Simulation summary

## non-crystalline Zr₂Al₂O₇, reaction Al-O + H2 → Al-H + H-O of one molecule with one Al-O bond, at one 1.83 Å bond picked as typical, with the attacked Al bonded to 5 O, and the leaving O to 2 Al and 1 Zr at angles of 105° and 152° to the bond
r2SCAN+rVV10 results
remark: a learned potential made the glass
zero-point correction to the energy of the molecule beside the bond before it reacts (relative to the free gas and the empty glass): 0.16 eV

## non-crystalline Nb₂O₅, reaction Nb-O + NH3 → Nb-NH2 + H-O of one molecule with one Nb-O bond, at one 1.84 Å bond picked for a low transition state, with the attacked Nb bonded to 5 O, and the leaving O to 2 Nb at an angle of 132° to the bond
r2SCAN+rVV10 results
remark: a learned potential made the glass; other bonds change too
zero-point correction to the energy of the molecule beside the bond before it reacts (relative to the free gas and the empty glass): 0.14 eV
zero-point correction to the transition-state energy (relative to the free gas and the empty glass): -0.01 eV
zero-point correction to the reaction energy (from the free gas and the empty glass): 0.13 eV

## amorphous HfSiO4, reaction Hf-O + H2S → Hf-SH + H-O of one molecule with one Hf-O bond, at one 1.97 Å bond picked for a low product, with the attacked Hf bonded to 6 O, and the leaving O to 2 Hf at an angle of 107° to the bond
r2SCAN+rVV10 results
remark: a learned potential made the glass; other bonds change too
zero-point correction to the energy of the molecule beside the bond before it reacts (relative to the free gas and the empty glass): 0.09 eV

## non-crystalline La₂Si₂O₇, reaction La-O + NH3 → La-NH2 + H-O of one molecule with one La-O bond, at one 2.16 Å bond picked for a low transition state and for a low product, with the attacked La bonded to 6 O, and the leaving O to 3 La at angles of 127° and 138° to the bond
r2SCAN+rVV10 results
remark: a learned potential made the glass
zero-point correction to the energy of the molecule beside the bond before it reacts (relative to the free gas and the empty glass): 0.11 eV

## methyl-terminated OSG (SiCOH) with Me/Si = 1.0 (Si₂₂C₂₂O₃₃H₆₆ cell), reaction Si-O + H2S → Si-SH + H-O of one molecule with one Si-O bond, at one 1.63 Å bond picked for a low transition state, with the attacked Si bonded to 3 O and 1 C, and the leaving O to 2 Si at an angle of 132° to the bond
r2SCAN+rVV10 results
remark: the glass is a bond-switching model
zero-point correction to the energy of the molecule beside the bond before it reacts (relative to the free gas and the empty glass): 0.06 eV
zero-point correction to the reaction energy (from the free gas and the empty glass): 0.13 eV

## non-crystalline Ga₂O₃, reaction Ga-O + HF → Ga-F + H-O of one molecule with one Ga-O bond, at one 1.84 Å bond picked for a low transition state, with the attacked Ga bonded to 4 O, and the leaving O to 3 Ga at angles of 94° and 118° to the bond
r2SCAN+rVV10 results
remark: a learned potential made the glass
zero-point correction to the energy of the molecule beside the bond before it reacts (relative to the free gas and the empty glass): 0.05 eV

## non-crystalline As₂Se₃, reaction Se-Se + HF → Se-F + H-Se of one molecule with one Se-Se bond, at one 2.35 Å bond picked for a low transition state, with the attacked Se bonded to 1 Se and 1 As, and the leaving Se to 1 Se and 1 As at an angle of 92° to the bond
r2SCAN+rVV10 results
remark: a learned potential made the glass
zero-point correction to the energy of the molecule beside the bond before it reacts (relative to the free gas and the empty glass): 0.04 eV

## densified amorphous SiO2, reaction Si-O + HCl → Si-Cl + H-O of one molecule with one Si-O bond, at one 1.63 Å bond picked as typical, with the attacked Si bonded to 4 O, and the leaving O to 2 Si at an angle of 124° to the bond
r2SCAN+rVV10 results
remark: the glass is a bond-switching model
zero-point correction to the energy of the molecule beside the bond before it reacts (relative to the free gas and the empty glass): 0.09 eV